Calculations on manaksite (KNaMnSi$_{4}$O$_{10}$) with r2SCAN+U and HSE06 yield an electronic permittivity of 2.37, an ionic permittivity of 3.67, a refractive index of 1.54, a birefringence of 0.020, a reflectance below the gap of 0.045 and an electronic polarisability of 17.8 Å³ per formula unit. When KNaMnSi4O10 (P-1) is measured, the refractive index is 1.54 (at 589 nm, least principal value).
Calculations on RbAgF$_{3}$ (space group I4/mcm) with HSE06 + spin-orbit coupling yield a undoped carriers of each sign (300 K) of 1.1e+21 per cm³, a undoped carriers of each sign (600 K) of 1.2e+21 per cm³ and a undoped carriers of each sign (900 K) of 1.2e+21 per cm³.
With r2SCAN + spin-orbit coupling, we obtain for n-type carriers in RbNaMgP$_{2}$O$_{7}$ (space group Cmc2$_{1}$) a highest power factor over relaxation time (300 K) of 3.1 ×10¹⁰ W/(m K² s), a highest power factor over relaxation time (600 K) of 8.6 ×10¹⁰ W/(m K² s) and a highest power factor over relaxation time (900 K) of 16 ×10¹⁰ W/(m K² s).
With DFT-r2SCAN, we obtain for AlZr3N2 (space group P63/mmc) a highest phonon frequency of 520 cm-1, a mean phonon frequency of 293 cm-1, a Debye temperature of the mean phonon frequency of 562 K, a widest phonon gap of 112 cm-1, a zero point energy of 54.5 meV/atom and an isochoric specific heat at 298 K of 0.378 J/(g K).
With HSE06 + spin-orbit coupling, we obtain for holes in SrCaP2 (space group P-62m) a Seebeck coefficient at 300 K (doping 1e+18 per cm³) of 459 μV/K, a Seebeck coefficient at 300 K (doping 1e+19 per cm³) of 268 μV/K, a Seebeck coefficient at 300 K (doping 1e+20 per cm³) of 112 μV/K and a Seebeck coefficient at 300 K (doping 1e+21 per cm³) of 30 μV/K.
With DFT-r2SCAN, we obtain for Ga2GeO5 (space group Pnnm) a highest polar longitudinal frequency of 864 cm-1.
Calculations on ordered MgSe$_{0.2}$S$_{0.8}$ (space group I4/mmm) (at a temperature of 600 K) with DFT-r2SCAN yield a cubic forces at classical thermal displacements percent of harmonic of 26, a four phonon percent of heat carrying phonons scattering of 20 and a tunnelling percent of conductivity of 15.
Calculations on matlockite-type strontium chlorofluoride (space group P4/nmm) with DFT-r2SCAN yield a mean phonon frequency (Sr) of 131 cm-1, a mean phonon frequency (Cl) of 153 cm-1 and a mean phonon frequency (F) of 259 cm-1.